DFT (r2SCAN) run on CaCuGa (Pnma) finished: ħω_p (intraband, unscreened) = 4.15 eV, smallest principal value of unscreened ħω_p = 3.50 eV, lowest plasmon energy = 12.57 eV, plasmonic figure of merit −ε′/ε″ at 633 nm = 0.24, solar absorptance at zero transmittance = 36 %, daylight transmission at 10 nm thickness = 26 %